DFT results

According to DD-RSH-CAM, Mn on Zn's site in wurtzite ZnO in P63mc has a closest manganese–oxygen distance, charge state +2 of 1.76 Å, a Mn displacement from the ideal lattice site, charge state +2 of 0.07 Å, a closest manganese–oxygen distance, charge state +1 of 1.88 Å, a Mn displacement from the ideal lattice site, charge state +1 of 0.04 Å, a closest manganese–oxygen distance, charge state 0 of 2.03 Å and a Mn displacement from the ideal lattice site, charge state 0 of 0.00 Å.

At the DFT (LDA) level, wz-Al0.67Sc0.33N with a cation-site Ga concentration of 8.33% (film orientation (0001), biaxial strain -1%, one Al28Sc16Ga4N48 SQS, switching path: uniform, via layered hexagonal) (remark: not checked against measurements) shows an energy barrier for polarization reversal of 268.0 meV per formula unit and an energy of the switched state relative to the initial state, with the dopant sites unchanged of 1.8 meV per formula unit.

According to DFT-r2SCAN, Al solute at the CSL-matched Mo(110)‖Ru(0001) interface (interfacial solute density of one atom per 1.05 nm², 15:16 surface cells in coincidence at 24.7°, ruthenium layer strained by 3% and 0.9%) (remark: this method missed its lab check; an idealized interface, with no sites tried inside the Ru) has a solute-induced change in the work of separation per solute atom in the Rice-Wang model, solute on the Mo side after fracture (negative = embrittling) of -0.55 eV and an areal change in interface separation energy caused by the solute, solute left on the Mo surface of -0.08 J/m^2.

At the HSE06 ΔSCF on r2SCAN+rVV10 geometries level, an F atom (bonded to Si of the surface) of reacted F2 (split into F (on N) and F (on Si)) on β-Si3N4(0001) with 6.0 F and 6.0 NH per nm² (surface coverage 0.67 nm⁻²) (remark: its lab check passed, but had no case like this; other products may be lower) shows a binding energy E_b of the fluorine 1s level with respect to the vacuum level of the surface without adsorbates (calibrated to one measured line) of 691.37 eV.

At the HSE06 on r2SCAN geometries level, an H atom (neighbours Zn at 1.63 Å (which has 3 O), Zn at 1.73 Å (3 O); nearest O at 2.50 and 2.60 Å) at interstitial H (charge -1; as H on metal; nearest metals Zn at 1.6 Å, Zn at 1.7 Å, Zn at 2.6 Å, Zn at 2.6 Å and Zn at 2.8 Å) in a-InZnO (In:Zn = 1:3) (remark: such values missed their lab check, which had only other elements; a learned potential made the glass; usually not the lowest form at this charge; includes a lasting rearrangement of the glass) shows a C_Q(²H) of 0.059 MHz and an asymmetry η_Q of the quadrupole coupling tensor of 0.52.

At the RPBE level, a 3-atom Rh cluster on Ru(0001), with a quarter layer of O in hcp hollows (2×2) (lowest form found, unreacted with the surface) (remark: the same calculation in r2SCAN+rVV10 missed its lab check; rests on an intact structure that is metastable against reacting with the surface) shows a binding energy per atom relative to isolated adatoms (positive = bound) of 0.43 eV, a single-atom removal energy, referenced to an isolated adatom on the surface of 0.74 eV, an E_form per atom (vs. bulk metal) of 1.07 eV and a per-atom atomization energy of the supported cluster, to free atoms and the bare surface of 3.91 eV.

At the r2SCAN+rVV10 level, the etch step (*Ge)3GeF + H2O(g) → (*Ge)2GeF(OH) + *GeH (H2O breaking the Ge-Ge back bond) on Ge(111), with one H on each top Ge atom (1.25 nm² cell) (remark: not checked against measurements) shows a pre-reaction adsorption energy (negative = favorable) of -0.31 eV and an E(product) − E(separated reactants) of 0.50 eV.

According to ωB97M(2)//PBE0-D3(BJ), the gas-phase reaction SiI3OC(CH3)(CHC(CH3)(O)) → CH3CCC(CH3)O + SiI3OH (remark: not checked against measurements) has a reaction enthalpy at 298 K of 142.8 kJ mol⁻¹.

According to DFT-r2SCAN, the cerium oxide CeO2 in #225 (CaF2-type, under uniaxial tensile stress along [110]) has a transverse strain ε_⊥ orthogonal to [001] and the load under an applied tensile strain of 1% of -0.6 %, a transverse strain ε_⊥ orthogonal to [001] and the load under an applied tensile strain of 2.5% of -1.4 %, a transverse strain ε_⊥ orthogonal to [001] and the load under an applied tensile strain of 5% of -2.6 %, a transverse strain ε_⊥ orthogonal to [001] and the load under an applied tensile strain of 7.5% of -3.6 %, a transverse strain ε_⊥ orthogonal to [001] and the load under an applied tensile strain of 10% of -4.5 % and a transverse strain ε_⊥ orthogonal to [001] and the load under an applied tensile strain of 12.5% of -5.3 %.

At the DFT-r2SCAN level, B_i migration in Si-I (path: the lowest for long-range travel, charge -1) (remark: this method missed its lab check) shows a lowest principal component of the activation elastic dipole tensor, transition state minus the orientation average of the ground state (positive if the crystal expands) of -5.8 eV, a middle eigenvalue of ΔP = P_saddle − ⟨P_ground state⟩, with ⟨ ⟩ the average over orientations (positive for lattice expansion) of 5.3 eV and a largest eigenvalue of ΔP_ij = P_ij(saddle) − ⟨P_ij(ground state)⟩ averaged over orientations (positive for lattice expansion) of 10.5 eV.

At the rev-vdW-DF2//r2SCAN+rVV10 level, bis(cyclopentadienyl)dihydridomolybdenum adsorbed on a full inhibitor layer of aniline (bound by aniline → C6H6N* + ½ H2; 4.5 per nm²) on bare TiN(100) (1.78 nm² cell) (remark: not checked against measurements; its electronic state is in doubt) shows an E_ads of the molecule (negative = bound) of -0.47 eV.

According to ωB97M-V//PBE0-D3(BJ), the gas-phase reaction Mo(nPr)F5 → MoF5 + nPr has a BDE at 298 K of 100.2 kJ mol⁻¹, a Gibbs energy change on reaction at 298 K and 1 bar of 39 kJ mol⁻¹, a Gibbs energy change on reaction at 500 K and 1 bar of -3 kJ mol⁻¹ and a Gibbs energy change on reaction at 700 K and 1 bar of -45 kJ mol⁻¹.

According to DFT-r2SCAN, an O atom (bonded to 2 In, 1 Ga and 1 Zn; 3.63 Å from the defect) at interstitial H (charge +1; as a hydroxyl; nearest metals Zn at 2.5 Å, Ga at 2.5 Å, In at 2.6 Å, In at 3.4 Å and In at 3.4 Å) in amorphous InGaZnO4 (remark: not checked against measurements; a learned potential made the glass; without the cell's charged background, about 0.2 eV higher per unit of positive charge; with the core hole its sign may differ) has an O 1s XPS binding energy shift (initial-state approximation) referenced to the mean of all O sites in the defect-free film of 0.41 eV and an initial-state ΔBE(O 1s) vs. the same atom without the defect of 0.03 eV.

At the ωB97M-V//ωB97X-D3(BJ) level, the gas-phase dissociation Co(C2Me2)(CO)(NO)⁻ → Co(C2Me2)(CO) + NO⁻ (C2Me2: 2-butyne) (remark: not checked against measurements; the double hybrid and the other functionals disagree; spin-contaminated) shows a dissociation energy D_0 of 2.31 eV.

According to PBE0-D3(BJ)//ωB97X-D3(BJ), the polar dissociation of an isolated InClBr molecule to InBr⁺ and Cl⁻ by electron impact (remark: not checked against measurements) has a 0 K thermochemical threshold energy of 7.61 eV.

At the ωB97M-V//ωB97X-D3(BJ) level, gaseous IrClBr⁻ (triplet, anion of: bromochloroiridium) (remark: the singlet is spin-contaminated, so the true gap is probably about twice this) shows a singlet–triplet splitting ΔE_ST (singlet minus triplet, no ZPE) of 0.40 eV.

At the scalar-relativistic r2SCAN level, an isolated system of one neutral yttrium atom and one neutral tellurium atom (spin treatment: unrestricted, state: lowest found) shows a S² expectation value at an internuclear distance of 2.4 Å of 0.75.

At the rev-vdW-DF2//r2SCAN+rVV10 level, the reaction [C6H6N]* + Hf(NMe2)4 → NMe2* + [C6H6N]Hf(NMe2)3 (Hf(NMe2)4 = tetrakis(dimethylamido)hafnium) at a full inhibitor layer of aniline (bound by aniline + OH* → C6H6N* + H2O; 3.6 per nm²), less one molecule per cell, on wurtzite-type CoO(0001) surface with a bridging OH coverage of 5.7 nm⁻² (model of the native oxide of Co) (1.40 nm² supercell) (remark: not checked against measurements; in the adsorbed product the ligand only bridges to the surface; this method nearly closes the oxide's gap) shows a ΔE_r for forming the adsorbed products from the non-interacting reactants of -0.68 eV.

According to HSE06 on r2SCAN geometries, an O atom (neighbours Ga at 1.81 Å (which has 4 O), In at 2.18 Å (6 O), In at 2.20 Å (5 O); 2.52 Å from the defect) at an O vacancy (charge +2; the missing O was bonded to 3 In and 1 Ga; nearest metals In at 2.2 Å, Ga at 2.2 Å, In at 2.4 Å, In at 2.7 Å and Zn at 3.0 Å) in non-crystalline In–Ga–Zn oxide with [In]:[Ga]:[Zn] = 4:1:1 (remark: such values missed their lab check; a learned potential made the glass; includes a lasting rearrangement of the glass) has a ¹⁷O quadrupolar coupling constant C_Q of 6.14 MHz and an asymmetry η_Q of the quadrupole coupling tensor of 0.29.

At the transition-state theory on HSE06-D3(BJ)//r2SCAN+rVV10 level, the reaction O-H* + MoO2(acac)2 → O-MoO(OH)(acac)2* (MoO2(acac)2 = bis(acetylacetonato)dioxomolybdenum) on non-crystalline Ta2O5 with 4.7 surface OH groups per square nanometer (in-plane cell area 1.27 nm², pressure of the gas 10 Pa) (remark: r2SCAN+rVV10 missed its lab check on sticking probabilities; one patch of a glass that a learned potential made; the product can fall back, so it assumes a further step that takes 1 s; the slab has a lower form; with estimated vibrations) shows a log10 of the net turnover frequency in s⁻¹ at 150 °C, neglecting competing reactions of -13.8, a log10 of the net turnover frequency in s⁻¹ at 250 °C, neglecting competing reactions of -11.2, a log10 of the net turnover frequency in s⁻¹ at 350 °C, neglecting competing reactions of -10.8 and a log10 of the net turnover frequency in s⁻¹ at 450 °C, neglecting competing reactions of -11.8.

According to DFT-PBEsol, Al-doped monoclinic ZrO2 (P21/c) with Al on 6.25% of cation sites and charge-compensating vacancies on 1.56% of O sites (in-plane cell vectors of the polar phase's (001) plane scaled by -3% biaxial strain, own orientation of lowest energy, one special quasi-random Zr30Al2O63 cell) (remark: not checked against measurements) has an orientationally averaged static dielectric constant, clamped cell of 19.5, a strain-clamped static relative permittivity normal to the film, longest cell axis out of plane and unique twofold axis in plane of 16.5, an average high-frequency dielectric constant ε_∞ of 5.23, a smallest principal static relative permittivity, strain-clamped of 16.1, an intermediate principal static dielectric constant at constant strain of 20.2 and a maximum principal value of the clamped static dielectric tensor (constant strain) of 22.1.

At the DFT-HSE06 level, a vacancy of C next to a vacancy of Si in 4H-SiC in P63mc (4H polytype, charge -3, spin 1/2, on the hexagonal site of C and the quasi-cubic site of Si, about Cs symmetry, nucleus: C with 4 Si at 1.88 to 1.90 Å, 1.9 Å from the atom with the most spin, mean of 2 alike) shows a ¹³C hyperfine tensor eigenvalue with the smallest absolute value of 10.8 MHz, an intermediate-magnitude principal value of the ¹³C hyperfine tensor of 11.1 MHz, a principal ¹³C hyperfine coupling constant of largest magnitude of 20.8 MHz and a core-polarization contribution to the ¹³C isotropic hyperfine coupling constant of -2.47 MHz.

According to r2SCAN+rVV10 with HSE06 band edges, fluorine substituting for sulfur in 3R-MoS2 (Wyckoff 3a site, 3-fold coordinated by Mo, mean neighbour distance 2.40 Å) (remark: this method missed its lab check) has a highest stable charge state of 1 e.

At the ωB97X-D3(BJ) level, gaseous TiCl2(OtBu) (name: (tert-butoxo)dichlorotitanium) shows a center-to-ligand Ti-Cl separation of 2.227 Å, a titanium–oxygen distance of 1.742 Å, a Cl–Ti–Cl interatomic angle of 123 degrees and a Cl–Ti–O angle of 118 degrees.

At the r2SCAN-D4//ωB97X-D3(BJ) level, gaseous MoCl2(CO)3 (name: tricarbonyldichloromolybdenum) (remark: a ground state's spin is unsure) shows a singlet–triplet electronic energy gap (E_T − E_S) of 0.12 eV.

At the DFT-r2SCAN level, an interstitial titanium atom in m-HfO2 (remark: this charge state isn't settled) shows a closest titanium–oxygen distance, charge state +2 of 1.93 Å and a closest titanium–oxygen distance, charge state 0 of 2.04 Å.

At the PBE0-D3(BJ) level, the gas-phase reaction Hf(OMe)4(PH3) → Hf(OMe)4 + PH3 shows a length of the Hf-P bond to the dissociating ligand before dissociation of 3.092 Å, a total Wiberg-Mayer bond order to the leaving ligand of 0.20, an inverse compliance constant of the breaking bond of 10 N/m, a Bader charge of the leaving ligand in the reactant of 0.05 e and an electronic bond dissociation energy without fragment relaxation of 34 kJ mol⁻¹.

According to DLPNO-CCSD(T)/CBS//B3LYP-D4 plus ωB97M-V/SMD solvation with no outer waters, the complexation reaction [Si(C3H3O4)(OH)3] + C3H4O4 → [Si(C3H2O4)(C3H3O4)(OH)(H2O)2] in water (ligand, in any protonation state: malonate) (remark: not checked against measurements, and ωB97M-V/SMD's mean absolute error on binding constants is 8.1 log units) has a base-10 logarithm of the equilibrium constant at 25 °C of -11.9.

According to transition-state theory on r2SCAN+rVV10, the reaction O-SiMe3* + H2O2 → O-SiMe2(OMe)* + H2O (oxidant's insertion; following O-H* + SiMe3(NMe2) → O-SiMe3* + HNMe2; the grafted Si is bonded to one O of the surface) on hydroxylated α-cristobalite SiO2(101) with 4.9 single silanols per nm² (1.63 nm² surface cell) (remark: not checked against measurements) has a log10 of the rate in s⁻¹ per unoccupied site for gas-phase reactant at 1 Torr crossing the barrier at 100 °C of -7.5, a log10 of the rate in s⁻¹ per unoccupied site for gas-phase reactant at 1 Torr crossing the barrier at 200 °C of -5.9, a log10 of the rate in s⁻¹ per unoccupied site for gas-phase reactant at 1 Torr crossing the barrier at 300 °C of -4.9, a log10 of the rate in s⁻¹ per unoccupied site for gas-phase reactant at 1 Torr crossing the barrier at 400 °C of -4.1, a log10 of the surface reaction rate constant in s⁻¹, starting from the adsorbed state, at 100 °C of -5.3 and a log10 of the surface reaction rate constant in s⁻¹, starting from the adsorbed state, at 200 °C of -1.7.

According to LAK on r2SCAN geometries, an O atom (bonded to 2 In and 1 Ga; to 3 In and 1 Ga without the defect; 3.34 Å from the defect) at an O vacancy (charge 0; the missing O was bonded to 4 In; nearest metals In at 1.9 Å, In at 2.2 Å, In at 2.6 Å, In at 2.7 Å and Zn at 3.2 Å) in amorphous In-Ga-Zn oxide (In:Ga:Zn = 2:1:1) (remark: such values missed their lab check; a learned potential made the glass) has a ¹⁷O quadrupolar coupling constant C_Q of 5.29 MHz.

According to rev-vdW-DF2, an antiparallel bilayer of CdI2-type CaCl2 on InSe sliding from AbbA BaC to AbbA CbA stacking (stacking listed bottom to top, anions in uppercase, layers strained to a common in-plane lattice constant) (remark: not checked against measurements) has a cell parameter a of 4.048 Å, a change in the electrostatic potential offset (upper vacuum plateau minus lower) of 81.3 mV and a switchable out-of-plane polarization P_2D (half the absolute change in dipole per area) of 0.360 pC/m.

At the r2SCAN+rVV10 level, the band of the antisymmetric Mo-O stretch of O bonded to Mo (one mode per cell) at the reacting site after the step Si-H* + MoO2Cl2 → Si-MoO2Cl* + HCl on Si0.5Ge0.5(100)-(2×1) at 1 ML H coverage (one H on each dimer atom) (cell area 1.2 nm²) (remark: one random arrangement of the alloy; the product may have lower forms) shows a harmonic frequency ω of 970 cm^-1 and an ω_harm (D in place of H) of 970 cm^-1.